Computed values

Na2Li2MoO4 (space group #2)
functional: r²SCAN+U
electron density of states mass: 8.6 m_e
effective density of conduction states at 300 K: 6.3e+20 per cm³
distance to the next conduction band of its spin: 0.70 eV
hole mass: 7.3 m_e
hole density of states mass: 13 m_e
effective density of valence states at 300 K: 1.2e+21 per cm³

(B2H4Br2)(H2) (space group #2)
functional: r²SCAN+rVV10
electron density of states mass: 3.5 m_e
effective density of conduction states at 300 K: 1.6e+20 per cm³
distance to the next conduction band: 1.62 eV
hole mass: 3.2 m_e
hole density of states mass: 5.1 m_e
effective density of valence states at 300 K: 2.9e+20 per cm³

CsBaCuF6 (space group #12)
functional: r2SCAN
electron density of states mass: 19 m_e
effective density of conduction states at 300 K: 2e+21 per cm³
distance to the next conduction band of its spin: 0.00 eV
hole mass: 29 m_e
hole density of states mass: 17 m_e
effective density of valence states at 300 K: 1.7e+21 per cm³

HfTa(AsO4)3 (space group #161)
functional: r2SCAN
electron density of states mass: 3.5 m_e
effective density of conduction states at 300 K: 1.7e+20 per cm³
distance to the next conduction band: 0.08 eV
hole mass: 7.0 m_e
hole density of states mass: 12 m_e
effective density of valence states at 300 K: 1.1e+21 per cm³

CsAuTe (space group #51)
functional: r²SCAN+rVV10
electron density of states mass: 0.46 m_e
effective density of conduction states at 300 K: 7.9e+18 per cm³
distance to the next conduction band: 0.56 eV
hole mass: 0.76 m_e
hole density of states mass: 0.73 m_e
effective density of valence states at 300 K: 1.6e+19 per cm³

CsLiZrBr6 (space group P-31c)
functional: r²SCAN+rVV10
electron density of states mass: 9.4 m_e
effective density of conduction states at 300 K: 7.2e+20 per cm³
distance to the next conduction band: 0.00 eV
hole mass: 6.1 m_e
hole density of states mass: 14 m_e
effective density of valence states at 300 K: 1.3e+21 per cm³

NaBa2Cu3S5 (space group #12)
functional: r2SCAN
electron density of states mass: 3.2 m_e
effective density of conduction states at 300 K: 1.4e+20 per cm³
distance to the next conduction band: 0.09 eV
hole mass: 1.7 m_e
hole density of states mass: 3.4 m_e
effective density of valence states at 300 K: 1.6e+20 per cm³

LiVO(PO4)·2H2O (space group Cmce)
functional: r²SCAN+U
electron density of states mass: 5.9 m_e
effective density of conduction states at 300 K: 3.6e+20 per cm³
distance to the next conduction band of its spin: 0.00 eV
distance to the conduction bottom of the other spin: 0.73 eV
hole mass: 4.8 m_e
hole density of states mass: 4.4 m_e

Tl3In3CrBr8 (space group #12)
functional: r²SCAN+U+rVV10
electron density of states mass: 9.6 m_e
effective density of conduction states at 300 K: 7.4e+20 per cm³
distance to the next conduction band of its spin: 0.44 eV
hole mass: 0.51 m_e
hole density of states mass: 0.61 m_e
effective density of valence states at 300 K: 1.2e+19 per cm³

Rb3KCaCl6 (space group #167)
functional: r²SCAN+rVV10
electron density of states mass: 0.45 m_e
effective density of conduction states at 300 K: 7.5e+18 per cm³
distance to the next conduction band: 0.98 eV
hole mass: 18 m_e
hole density of states mass: 20 m_e
effective density of valence states at 300 K: 2.3e+21 per cm³

K3Re2OBr10 (space group I422)
functional: r²SCAN+rVV10
electron density of states mass: 8.1 m_e
effective density of conduction states at 300 K: 5.8e+20 per cm³
distance to the next conduction band of its spin: 0.30 eV
hole mass: 16 m_e
hole density of states mass: 7.8 m_e
effective density of valence states at 300 K: 5.4e+20 per cm³

CsTlCeF6 (space group #149)
functional: r2SCAN
electron density of states mass: 45 m_e
effective density of conduction states at 300 K: 7.5e+21 per cm³
distance to the next conduction band: 0.25 eV
hole mass: 30 m_e
hole density of states mass: 22 m_e
effective density of valence states at 300 K: 2.7e+21 per cm³

Ba3PdAs2 (space group #62)
functional: r²SCAN+rVV10
electron density of states mass: 0.64 m_e
effective density of conduction states at 300 K: 1.3e+19 per cm³
distance to the next conduction band: 0.04 eV
hole mass: 0.65 m_e
hole density of states mass: 2.0 m_e
effective density of valence states at 300 K: 7.1e+19 per cm³

C14H10CuN4O6S2 (space group P-1)
functional: r²SCAN+rVV10
electron density of states mass: 19 m_e
effective density of conduction states at 300 K: 2.1e+21 per cm³
distance to the next conduction band of its spin: 0.45 eV
hole mass: 6.6 m_e
hole density of states mass: 7.8 m_e
effective density of valence states at 300 K: 5.4e+20 per cm³

CeHf7O16 (space group #2)
functional: r2SCAN
electron density of states mass: 23 m_e
effective density of conduction states at 300 K: 2.7e+21 per cm³
distance to the next conduction band: 0.02 eV
hole mass: 3.1 m_e
hole density of states mass: 5.8 m_e
effective density of valence states at 300 K: 3.5e+20 per cm³

Ca5PuN4 (space group #12)
functional: r2SCAN
electron density of states mass: 6.3 m_e
effective density of conduction states at 300 K: 4e+20 per cm³
distance to the next conduction band of its spin: 0.23 eV
hole mass: 1.6 m_e
hole density of states mass: 3.9 m_e
effective density of valence states at 300 K: 1.9e+20 per cm³